{"compound": "ZnTe", "space_group": "P6₄22", "system": "+2.25% shear strain between [0001] and [1-100]", "method": "bond-order (force field)", "remark": "doubtful: it relaxed to a cell whose proportions differ from the given one's by over 8%", "lowest optical phonon at the zone centre (negative if imaginary) [cm⁻¹]": 35.20}
{"compound": "Pd₂InF₈", "space_group": "C2/m", "method": "LDA", "lowest optical phonon at the zone centre (negative if imaginary) [cm⁻¹]": 33.58}
{"compound": "Pt2Pd3", "space_group": "I4/mmm", "system": "+1.5% biaxial strain in the (110) plane, other dimensions held", "method": "HSE06", "lowest optical phonon at the zone centre (negative if imaginary) [cm⁻¹]": 56.04}
{"compound": "Co2NbSi3", "space_group": "P-4m2", "method": "HSE06", "lowest optical phonon at the zone centre (negative if imaginary) [cm⁻¹]": 183.7}